Calculated properties

With r2SCAN+rVV10, we obtain for ordered AlSb0.5As0.5 in P3m1, #156 a cell volume per atom of 25.9 Å³ per atom.